PBE0-D3(BJ)//ωB97X-D3(BJ) predicts that the gas-phase dissociative ionization e⁻ + ZrF4(NMe3) → ZrF4 + NMe3⁺ + 2 e⁻ (remark: not checked against measurements) has a thermochemical onset at 0 K of 8.64 eV.
B2GP-PLYP-D3(BJ)//ωB97X-D3(BJ) gives electron ionization of gaseous InH₂(NH₂) with neutral loss of InH₂ to leave NH₂⁺ and 2 free electrons (remark: not checked against measurements) a thermochemical onset at 0 K of 14.36 eV.
r²SCAN-D4//ωB97X-D3(BJ) predicts that electron-attachment-induced CO loss from gas-phase RhBr(CO)₂ giving RhBr(CO)⁻ (remark: not checked against measurements) has a thermochemical onset at 0 K of -0.61 eV.
B2GP-PLYP-D3(BJ)//ωB97X-D3(BJ) gives the gas-phase dissociative ionization e⁻ + AlMe(iBu) → AlMe + iBu⁺ (rearranged) + 2 e⁻ (remark: not checked against measurements) a thermochemical onset at 0 K of 8.17 eV.
PBE0-D3(BJ)//ωB97X-D3(BJ) gives the gas-phase dissociative electron attachment e⁻ + Al(iBu) → Al + iBu⁻ (remark: not checked against measurements) a thermochemical onset at 0 K of 2.76 eV.
CCSD(T)//ωB97X-D3(BJ) gives the electron-attachment-induced fragmentation of vapor-phase ZrH₃ into ZrH₂⁻ and neutral H (remark: not checked against measurements) a thermochemical onset at 0 K of 2.29 eV.
PBE0-D3(BJ)//ωB97X-D3(BJ) gives the ionizing electron–Ru(O₂CH)₂ collision in the gas phase that yields the Ru(O₂CH) cation, a neutral O₂CH fragment and 2 free electrons (remark: not checked against measurements) a thermochemical onset at 0 K of 12.16 eV.
PBE0-D3(BJ)//ωB97X-D3(BJ) predicts that the gas-phase dissociative ionization e⁻ + SiHClI2 → SiHI2 + Cl⁺ + 2 e⁻ (remark: not checked against measurements) has a thermochemical onset at 0 K of 17.33 eV.
B2GP-PLYP-D3(BJ)//ωB97X-D3(BJ) gives the gas-phase dissociative ionization e⁻ + ZrEtCl3 → ZrCl3 + C2H5⁺ + 2 e⁻ (remark: not checked against measurements) a thermochemical onset at 0 K of 10.94 eV.
ωB97M-V//ωB97X-D3(BJ) predicts that the gas-phase dissociative ionization e⁻ + WF4Cl2 → WF3Cl2⁺ + F + 2 e⁻ (remark: not checked against measurements) has a thermochemical onset at 0 K of 13.14 eV.
r²SCAN-D4//ωB97X-D3(BJ) predicts that dissociative electron ionisation of an isolated FeBr molecule (products: Fe, Br⁺, 2 e⁻) (remark: not checked against measurements; includes a large, rough spin-orbit shift; a ground state's spin is unsure) has a thermochemical onset at 0 K of 15.13 eV.
PBE0-D3(BJ)//ωB97X-D3(BJ) predicts that electron ionization of gaseous MoBr(CO)₄ with neutral loss of MoBr(CO)₃ to leave CO⁺ and 2 free electrons (remark: not checked against measurements) has a thermochemical onset at 0 K of 15.15 eV.
PBE0-D3(BJ)//ωB97X-D3(BJ) gives the gas-phase dissociative ionization e⁻ + TeMe(NHMe) → TeMe⁺ + NHMe + 2 e⁻ (remark: not checked against measurements) a thermochemical onset at 0 K of 10.19 eV.
PBE0-D3(BJ)//ωB97X-D3(BJ) gives the dissociation of an isolated SnClBr molecule into SnBr and Cl⁻ upon capture of a free electron (remark: not checked against measurements) a thermochemical onset at 0 K of 0.36 eV.
r²SCAN-D4//ωB97X-D3(BJ) gives the gas-phase dissociative electron attachment e⁻ + InCl2(OSiH3) → InCl2⁻ + SiH3O (remark: not checked against measurements) a thermochemical onset at 0 K of 0.23 eV.
B2GP-PLYP-D3(BJ)//ωB97X-D3(BJ) gives the gas-phase dissociative ionization e⁻ + GeEt → Ge⁺ + C2H5 + 2 e⁻ (remark: not checked against measurements) a thermochemical onset at 0 K of 10.14 eV.
CCSD(T)//ωB97X-D3(BJ) gives the gas-phase dissociative ionization e⁻ + MeNH2 → CH2NH2⁺ + H + 2 e⁻ (parent molecule: methylamine) a thermochemical onset at 0 K of 10.16 eV.
ωB97M-V//ωB97X-D3(BJ) predicts that the gas-phase dissociative electron attachment e⁻ + Mo(OEt) → Mo + OEt⁻ (remark: not checked against measurements) has a thermochemical onset at 0 K of 1.44 eV.
ωB97M-V//ωB97X-D3(BJ) gives the gas-phase dissociative ionization e⁻ + RhCp(C2H4)(CO) → RhCp(CO)⁺ + C2H4 + 2 e⁻ (remark: not checked against measurements) a thermochemical onset at 0 K of 8.63 eV.
CCSD(T)//ωB97X-D3(BJ) predicts that the AlBr₃⁻ + C₂H₄⁺ ion-pair channel of gas-phase AlBr₃(C₂H₄) under electron impact (remark: not checked against measurements) has a thermochemical onset at 0 K of 9.42 eV.
PBE0-D3(BJ)//ωB97X-D3(BJ) gives the gas-phase dissociative ionization e⁻ + IrCp(C2H4) → Ir(C2H4)⁺ + Cp + 2 e⁻ (remark: not checked against measurements) a thermochemical onset at 0 K of 11.37 eV.
PBE0-D3(BJ)//ωB97X-D3(BJ) predicts that the gas-phase dissociative electron attachment e⁻ + MeCH=NH → HCNH + CH3⁻ (parent molecule: ethanimine) (remark: not checked against measurements) has a thermochemical onset at 0 K of 3.84 eV.
CCSD(T)//ωB97X-D3(BJ) predicts that the dissociation of an isolated CHCl₃ molecule into CCl₃ and H⁻ upon capture of a free electron (remark: not checked against measurements) has a thermochemical onset at 0 K of 3.25 eV.
B2GP-PLYP-D3(BJ)//ωB97X-D3(BJ) predicts that dissociative electron ionisation of an isolated InS molecule (products: In, S⁺, 2 e⁻) (remark: not checked against measurements) has a thermochemical onset at 0 K of 13.30 eV.